Calculated properties

* cubic Si (Fd-3m), Ta on Si's site at the Frank partial of interstitial type, Burgers vector 1/3⟨111⟩, line along ⟨110⟩, fault plane (111), core structure: 5/7 ring, with every atom fourfold, one defect per 15.4 Å of line: HSE06 on r2SCAN geometries (remark: the same calculation in r2SCAN missed its lab check) binding energy to the dislocation (positive if they attract, charge 0) 2.15 eV, binding energy to the dislocation (positive if they attract, charge +1) 2.08 eV